## FeF2 (ferrous fluoride) (space group #12), (110) face, 12.0-Å-thick slab
r²SCAN results
remark: not the ground state
maximum local spin moment: 3.794 μB

## CaAg2SiSe4 (space group I222), (100) surface, 7.0 Å film
PBEsol results
remark: doubtful: the cells may differ in a second way, such as a distortion that only some of them made, so their differences needn't come from the stated change
calculated band gap: 1.36 eV